Simulation summary

An O atom (bonded to 1 In and 2 Ga; 3.46 Å from the defect) at an O vacancy holding one H (charge -1; as H on metal; the missing O was bonded to 2 In and 1 Ga; nearest metals Ga at 1.7 Å, In at 2.6 Å, Ga at 3.2 Å, Zn at 3.3 Å and In at 3.5 Å) in low-density amorphous InGaZnO<sub>4</sub> (4.75 g/cm³) was studied in HSE06 on r2SCAN geometries (remark: such values missed their lab check; a learned potential made the glass; it may ionize in a larger cell; metals trap two of the electrons, and in HSE06 such forms are almost never as stable as charge +1), where its ¹⁷O QCC (C_Q) equals 4.93 MHz. Within DFT-r2SCAN, an O atom (bonded to 3 In; 3.81 Å from the defect) at an O vacancy holding one H (charge -1; as H on metal; the missing O was bonded to 3 In and 1 Zn; nearest metals In at 2.0 Å, In at 2.1 Å, Zn at 2.3 Å, In at 2.5 Å and Zn at 3.3 Å) in amorphous In-Ga-Zn oxide (In:Ga:Zn = 2:1:1) (remark: such values missed their lab check; a learned potential made the glass; it may ionize in a larger cell; metals trap two of the electrons, and in HSE06 such forms are almost never as stable as charge +1; includes a lasting rearrangement of the glass) is found to have a ¹⁷O QCC (C_Q) of 3.63 MHz and a η (EFG) of 0.56. Within DFT-r2SCAN, an O atom (bonded to 3 In and 1 Ga; 3.63 Å from the defect) at interstitial H (charge +1; as a hydroxyl; nearest metals In at 2.5 Å, In at 2.6 Å, In at 2.8 Å, In at 2.9 Å and In at 2.9 Å) in indium gallium oxide (amorphous, 3 In per 1 Ga) (remark: such values missed their lab check; a learned potential made the glass) is found to have a ¹⁷O QCC (C_Q) of 3.82 MHz and a η (EFG) of 0.19. Within HSE06 on r2SCAN geometries, an O atom (bonded to 2 In and 1 Ga; 3.00 Å from the defect) at an O vacancy holding two H (charge +2; as one H on metal and a hydroxyl; the missing O was bonded to 2 In and 1 Ga; nearest metals Ga at 1.9 Å, In at 2.1 Å, In at 2.2 Å, Ga at 3.2 Å and Ga at 3.2 Å) in amorphous oxide with a metal composition of In:Ga:Zn = 1:3:2 (remark: such values missed their lab check; a learned potential made the glass) is found to have a ¹⁷O QCC (C_Q) of 5.96 MHz. Within DFT-r2SCAN, an O atom (bonded to 2 In and 2 Zn at 1.99 to 2.22 Å) in amorphous oxide with a metal composition of In:Ga:Zn = 2:1:2 (defect-free, quenched sample 3) (remark: such values missed their lab check; a learned potential made the glass) is found to have a ¹⁷O QCC (C_Q) of 3.56 MHz and a η (EFG) of 0.67. Within DFT-r2SCAN, an O atom (bonded to 3 In and 1 Ga at 1.87 to 2.35 Å) in amorphous oxide with a metal composition of In:Ga:Zn = 3:1:1 (defect-free, quenched sample 4) (remark: such values missed their lab check; a learned potential made the glass) is found to have a ¹⁷O QCC (C_Q) of -2.99 MHz and a η (EFG) of 0.64. Within DFT-r2SCAN, an O atom (neighbours Ga at 1.81 Å (which has 4 O), Ga at 1.90 Å (3 O), Ga at 2.04 Å (5 O); 2.89 Å from the defect) at an O vacancy (charge 0; the missing O was bonded to 1 In and 2 Ga; nearest metals Ga at 1.3 Å, Ga at 1.6 Å, In at 2.2 Å, In at 3.4 Å and Ga at 3.4 Å) in amorphous oxide with a metal composition of In:Ga:Zn = 1:4:1 (remark: such values missed their lab check; a learned potential made the glass) is found to have a ¹⁷O QCC (C_Q) of 5.48 MHz and a η (EFG) of 0.36. An O atom (bonded to 3 In and 1 Zn; 3.79 Å from the defect) at an O vacancy holding two H (charge +2; as one H on metal and a hydroxyl; the missing O was bonded to 4 In; nearest metals In at 2.1 Å, In at 2.2 Å, In at 2.3 Å, In at 2.3 Å and In at 3.4 Å) in amorphous In-Ga-Zn oxide (In:Ga:Zn = 10:1:1) was studied in DFT-r2SCAN (remark: such values missed their lab check; a learned potential made the glass), where its ¹⁷O QCC (C_Q) equals -2.15 MHz and its η (EFG) equals 0.82. Within LAK on r2SCAN geometries, an O atom (bonded to 1 In, 1 Ga and 2 Zn; 3.19 Å from the defect) at an O vacancy (charge +2; the missing O was bonded to 2 Ga and 1 Zn; nearest metals Zn at 2.6 Å, Ga at 3.0 Å, Zn at 3.1 Å, Ga at 3.1 Å and In at 3.1 Å) in amorphous oxide with a metal composition of In:Ga:Zn = 1:1:4 (remark: such values missed their lab check; a learned potential made the glass; includes a lasting rearrangement of the glass) is found to have a ¹⁷O QCC (C_Q) of 1.31 MHz. Within LAK on r2SCAN geometries, an O atom (bonded to 5 In; to 4 In without the defect; 3.62 Å from the defect) at interstitial H (charge -1; as a hydroxyl; nearest metals In at 2.6 Å, In at 2.7 Å, In at 2.8 Å, In at 2.9 Å and In at 2.9 Å) in amorphous In2O3 (remark: such values missed their lab check; a learned potential made the glass; it may ionize in a larger cell; metals trap two of the electrons, and in HSE06 such forms are almost never as stable as charge +1; includes a lasting rearrangement of the glass) is found to have a ¹⁷O QCC (C_Q) of 2.26 MHz. Within DFT-r2SCAN, an O atom (bonded to 1 In and 3 Zn; 3.87 Å from the defect) at an O vacancy holding two H (charge +2; as one H on metal and a hydroxyl; the missing O was bonded to 2 In and 1 Ga; nearest metals Ga at 1.7 Å, In at 2.1 Å, Zn at 3.2 Å, In at 3.3 Å and Zn at 3.4 Å) in amorphous oxide with a metal composition of In:Ga:Zn = 5:1:6 (remark: such values missed their lab check; a learned potential made the glass) is found to have a ¹⁷O QCC (C_Q) of 3.09 MHz and a η (EFG) of 0.46. An O atom (bonded to 1 In, 2 Ga and 1 Zn at 1.96 to 2.17 Å) in amorphous oxide with a metal composition of In:Ga:Zn = 1:2:1 (defect-free, quenched sample 1) was studied in LAK on r2SCAN geometries (remark: such values missed their lab check; a learned potential made the glass), where its ¹⁷O QCC (C_Q) equals 1.68 MHz.